{"compound": "gaseous GeHMeCl2", "system": "name: dichloro(methyl)germane", "method": "ωB97X-D3(BJ)", "smallest angle between Ge–Cl and Ge–H bonds at the same Ge atom [°]": 107, "widest Cl–Ge–H angle [°]": 108}